First-principles data

At the r2SCAN+rVV10 level, a bilayer of BiOI shows a W_sep of 0.274 J m-2, a shear stiffness of 14.6 GPa/nm and a van der Waals gap (nucleus to nucleus) of 3.13 Å.
According to r2SCAN with HSE06 band edges, a-ZrO₂ covered by Os₃Ti (remark: a learned potential made the glass; doubtful) has a Schottky barrier height for holes of 3.66 eV.
At the r2SCAN+rVV10 level, the CdCN₂(112̄0) [R3̄m]/XeF₄(102̄) [P2₁/c] interface shows an ideal work of separation of 0.653 J m-2, a shortest distance across the interface of 2.08 Å and an interface dipole barrier of -1.90 eV.
According to HSE06+SOC, the Ga₀.₅In₀.₅As/In₀.₅Al₀.₃₇₅Ga₀.₁₂₅As₀.₆₂₅Sb₀.₃₇₅ heterojunction grown on InP(001) has a conduction-band edge of In0.5Al0.375Ga0.125As0.625Sb0.375 above that of Ga0.5In0.5As of 0.532 eV, a valence-band edge of Ga0.5In0.5As above that of In0.5Al0.375Ga0.125As0.625Sb0.375 of -0.254 eV, a theoretical band gap of Ga0.5In0.5As of 0.652 eV and a theoretical band gap of In₀.₅Al₀.₃₇₅Ga₀.₁₂₅As₀.₆₂₅Sb₀.₃₇₅ of 0.931 eV.
According to r2SCAN+rVV10, SnSb₂Te₄/Sb₂Te₃ bilayer has an areal binding energy of 15.4 meV/Å^2, a separation between the two sheets of 3.56 Å and an interfacial dipole step ΔV of -0.0273 eV.
At the r2SCAN+rVV10 level, Pnna BiNbO4(010) on Cmc21 Ca3Ti2O7(110) shows an ideal work of separation of 0.856 J m-2, a shortest distance across the interface of 2.23 Å and an interface dipole barrier of -0.831 eV.
At the r2SCAN+rVV10 with HSE06 band edges level, KF(100) [Fm3̄m] on Sc₂Si₂O₇(110) [C2/m] shows a valence-band edge of KF above that of Sc₂Si₂O₇ of -2.01 eV and a conduction-band edge of KF above that of Sc₂Si₂O₇ of 0.00309 eV.
According to an optimally tuned hybrid, CaC₂ (I4/mmm) has a theoretical energy band gap of 3.81 eV.
According to r2SCAN+rVV10, the Bi₂Te₃(0001) [R3̄m]/SrWO₄(001) [I4₁/a] interface has an ideal work of separation of 0.265 J m-2, a shortest distance across the interface of 3.17 Å and an interface dipole barrier of -0.181 eV.
According to r2SCAN with HSE06 band edges, NiGe in contact with In₂AsP(001) (remark: this method failed a lab check: a barrier's change between two contacts on one III–V crystal; this method failed a lab check: a barrier's change between two nitrides or other such compounds on Si or Ge) has a Schottky barrier height for electrons of -0.0228 eV and a Schottky barrier height for holes of 0.774 eV.
At the r2SCAN with hybrid band edges level, a-Al₀.₇Zr₀.₃O₁.₆₅ deposited on GaN (remark: a learned potential made the glass; this method failed a lab check: barrier for electrons) shows a conduction-band edge of Al₀.₇Zr₀.₃O₁.₆₅ above that of GaN of 2.26 eV.
At the r²SCAN level, Mg₂Ir₅BeB₂ (P4/mbm) shows a volumetric mass density of 14.15 g/cm^3, an energy relative to the most stable decomposition products of -40 meV/atom, an atomization energy per atom of 6.08 eV atom⁻¹ and a density of states at the Fermi level of 0.35 per eV per atom.
According to r²SCAN, Ga₄SnO₈ (C2/m) has a volume of 11.6 A^3/atom.
At the r2SCAN+rVV10 level, Fm-3m Ag(111) on F-43m BeSe(110) (remark: this method failed a lab check: work of separation) shows an ideal work of separation of 0.658 J m-2.
At the r2SCAN with HSE06 band edges level, ZrSi₂ in contact with BeTe(110) (remark: this method failed a lab check: a barrier's change between two contacts on one III–V crystal; this method failed a lab check: a barrier's change between two nitrides or other such compounds on Si or Ge) shows a Schottky barrier height for electrons of 1.87 eV and a Schottky barrier height for holes of 0.541 eV.
At the r2SCAN+rVV10 level, the LaZn₅(101̄0) [P6/mmm]/Cu(100) [Fm3̄m] interface, fit 4 shows an ideal work of separation of 2.76 J m-2, a shortest distance across the interface of 2.35 Å and a contact potential difference V_CPD of -0.427 eV.